DFT results

We ran DFT-r2SCAN on dissolved Os in orthorhombic TiSi2 (Cmcm, No. 63) (chemical potentials bounded by the elemental phases or spontaneous vacancy formation, competing compounds not considered) (remark: this method missed its lab check; this route is in doubt) and found that its equilibrium Ea for Ti-vacancy-assisted diffusion from the ground-state site, Ti-rich is 9.61 eV and its activation energy for Ti-vacancy-mediated diffusion at equilibrium under Si-rich conditions, referenced to the most stable site is 6.08 eV.